Compound	Symmetry	Case	Theory	Remark	Isotropic ¹¹⁵In hyperfine coupling a [MHz]	Axial ¹¹⁵In hyperfine coupling b (A∥ = a + 2b) [MHz]
c-In2O3	-	Fe_In center, charge 0, spin 5/2, on the In site with 6 O at a mean 2.19 Å, about C2 symmetry, nucleus: In with 6 O at 2.17 to 2.21 Å, 3.8 Å from the atom with the most spin, mean of 2 alike	r2SCAN on HSE06 geometries	the isotropic part lacks core polarization	5.17	0.67
ZnGaInO4	P2/m	N_O–N_O pair, Ga and Zn ordered in rows, charge +3, spin 1/2, on the O site with 2 Ga and 2 Zn at a mean 1.99 Å and the O site with 1 Ga and 3 In at a mean 2.15 Å, about Cs symmetry, nucleus: In with 5 O at 2.09 to 2.19 Å, 2.96 Å from the atom with the most spin, mean of 2 alike	PBEsol on HSE06 geometries	the isotropic part lacks core polarization	37.4	3.05